Computed values

- a-InGaZnO4 obtained at a quenching rate of 270 K ps⁻¹, In atom (bonded to 6 O; 3.32 Å from the defect) at an O vacancy (charge +2; the missing O was bonded to 1 In and 2 Zn; nearest metals Zn at 1.9 Å, Zn at 2.3 Å, In at 2.4 Å, Zn at 3.3 Å and In at 3.3 Å): LAK on r2SCAN geometries (remark: such values missed their lab check, which had only other elements; a learned potential made the glass) ¹¹⁵In quadrupole coupling C_Q (eQV_zz/h) 159 MHz